Simulation summary

crystal  case  functional  remark  ¹⁷O quadrupole coupling constant (C_Q) [MHz]  electric-field-gradient (EFG) asymmetry η
a-InGaZnO4 (cooling rate 3 K/ps)  O atom (bonded to 3 Ga; 2.60 Å from the defect) at interstitial H (charge -1; as a hydroxyl; nearest metals Ga at 2.4 Å, Ga at 2.5 Å, Zn at 2.5 Å, Ga at 2.8 Å and In at 2.8 Å)  r2SCAN  such values missed their lab check; a learned potential made the glass; the structure isn't a minimum in HSE06; metals trap two of the electrons, and in HSE06 such forms are almost never as stable as charge +1; includes a lasting rearrangement of the glass  4.42  0.44